At the r2SCAN+D3(BJ) level, Na_{In} (6-fold site) in In3Se4 (R-3m) (1 in 12) shows a DOS within ~0.4 eV of E_F of 0.100 states/eV per atom. At the DFT-r2SCAN level, V_{O}^0 (site 3 of 3) in Ba3Ta2O7 (I4/mmm) (24-atom cell) shows a DOS within ~0.4 eV of E_F of 0.347 states/eV per atom. According to DFT-PBEsol, La2YSb2 (P4/mbm) has a DOS within ~0.4 eV of E_F of 0.908 states/eV per atom. According to SCAN, TiMoTe4 (P-3m1) has a DOS within ~0.4 eV of E_F of 0.306 states/eV per atom. According to DFT-HSE06, V_{Sn}^0 (site 2 of 3) in Sr2InRh3Sn4 (P-4m2) (30-atom cell) has a DOS within ~0.4 eV of E_F of 0.478 states/eV per atom. At the rVV10 level, BiInSb2Te6 (P1) shows a DOS within ~0.4 eV of E_F of 0.215 states/eV per atom. At the mBEEF level, H_{i}^0 in Co5Se8 (I-4m2) (26-atom cell) shows a DOS within ~0.4 eV of E_F of 0.438 states/eV per atom. According to WC, Sn_{Mg} in MgSc2Au4Al (R-3m) (1 in 4) has a DOS within ~0.4 eV of E_F of 0.442 states/eV per atom. According to DFT-HSE06, Si_{Sn} in SnGe5 (P2_1/m) (1 in 8) has a DOS within ~0.4 eV of E_F of 0.026 states/eV per atom. At the optPBE-vdW level, Ru_{Al} (site 2 of 2) in D022 TiAl3 (1 in 27) shows a DOS within ~0.4 eV of E_F of 0.519 states/eV per atom. According to vdW-DF-C09, TiW2Mo4Al (R-3m) has a DOS within ~0.4 eV of E_F of 0.800 states/eV per atom. At the DFT-HSE06 level, a neutral Zn-on-Ni antisite (4-fold site) in Y2Ni3ZnGa4 (P-4m2) (30-atom cell) shows a DOS within ~0.4 eV of E_F of 0.440 states/eV per atom. According to DFT-HSE06, Sc_{Ir}^0 in Sc2IrCo3 (R-3m) (24-atom cell) has a DOS within ~0.4 eV of E_F of 0.695 states/eV per atom. At the DFT-HSE06 level, As_{Cd} in CdO (Fm-3m) (1 in 16) shows a DOS within ~0.4 eV of E_F of 0.043 states/eV per atom. At the DFT-HSE06 level, ZrTi2Mo (P4/mmm) shows a DOS within ~0.4 eV of E_F of 1.103 states/eV per atom. According to AM05, CsCl-type PdCu has a DOS within ~0.4 eV of E_F of 1.070 states/eV per atom. According to DFT-HSE06, HfZr3Sb2As2 (P3m1) has a DOS within ~0.4 eV of E_F of 0.250 states/eV per atom. At the DFT-r2SCAN level, La2Cu4Ga3Sn (C222) shows a DOS within ~0.4 eV of E_F of 0.493 states/eV per atom. At the DFT-HSE06 level, V_{Al}^0 (site 1 of 6) in BaCa3Al8 (Cm) (36-atom cell) shows a DOS within ~0.4 eV of E_F of 0.421 states/eV per atom. According to DFT (LDA), B2 RhAl has a DOS within ~0.4 eV of E_F of 0.342 states/eV per atom. At the r2SCAN+rVV10 level, Fe_{Ru} in Ca2RuNiGe2 (P-4m2) (1 in 4) shows a DOS within ~0.4 eV of E_F of 0.581 states/eV per atom, a spin polarization near the Fermi level of -0.24 %, a total spin moment m_s of the cell of 2.553 μB and a maximum spin magnetic moment on a single atom of 2.653 μB. According to DFT-HSE06, P_{C} in ScMnFe2C (P4/mmm) (1 in 8) has a DOS within ~0.4 eV of E_F of 0.312 states/eV per atom, a spin polarization near the Fermi level of -27.05 %, a total spin moment m_s of the cell of 36.61 μB and a maximum spin magnetic moment on a single atom of 3.650 μB. According to DFT-r2SCAN, BaPdAg2In4 (R-3m) has a DOS within ~0.4 eV of E_F of 0.388 states/eV per atom. According to HISS, HfMoCN (P31m) has a DOS within ~0.4 eV of E_F of 0.305 states/eV per atom.